DFT results

Cs2Ag2ZrSe4 (C222) was studied in GAM (remark: doubtful), where its directional harmonic mean hole mass ⟨1/mh*⟩⁻¹ equals 0.935 m₀.
β-PbO (Pbcm) (P = 0.5 GPa) was studied in HSE06+D3, where its maximum first-shell bond length around lead equals 2.459 Å and its change in cell volume equals -2.823 %.
CsK2MnO4 (I-42m) was studied in r2SCAN meta-GGA, where its net spin moment equals 0.2 Bohr magnetons per atom.
Within HSE06 hybrid DFT, SrCd4O5 (C2/m) is found to have a theoretical band-gap energy of 1.7 eV.
RhNiCu3Al5 (P4mm) ((100) biaxial strain, ε = -2%) was studied in HSE06 hybrid DFT, where its volume per atom equals 13 Å³ per atom.
Pb3SnSe4 (R-3m) was studied in DFT (PBEsol), where its volume per atom equals 28 Å³ per atom.
Within rSCAN, ordered MgW0.5Mo0.5N2 (P-6m2) is found to have a theoretical band-gap energy of 0.7 eV.
Si4CSn2Ge (P1) (Cm site ordering, fraction of unlike pairs = 100%) was studied in LAK, where its electronic density of states near the Fermi level (within about 0.4 eV) equals 0.144 states/eV per atom.